DFT results

Compound	Functional	Eea [eV]
CCH/CN/H-terminated 3C-SiC(111) (1:1:1 site ratio, C face, ε = +0.8%)	HSE06 hybrid DFT	5.46
⅔ H + ⅓ I on Si(111) at +0.5% strain	HSE06 hybrid DFT	4.31